LaSn2 (space group Cmmm)
functional: DFT-r2SCAN
pressure derivative of the highest mode frequency: 0.9 cm-1/GPa
−d ln ω$_{max}$/d ln V: 0.20
minimum Grüneisen coefficient of vibrational modes with wavenumbers of at least 50 cm-1: 0.2
K: 44 GPa

LiCa$_4$B$_3$N$_6$ (space group Im$\bar{3}$m, cubic)
functional: DFT-r2SCAN
pressure derivative of the highest mode frequency: 8.0 cm-1/GPa
−d ln ω$_{max}$/d ln V: 0.42
minimum Grüneisen coefficient of vibrational modes with wavenumbers of at least 50 cm-1: -0.01
K: 92 GPa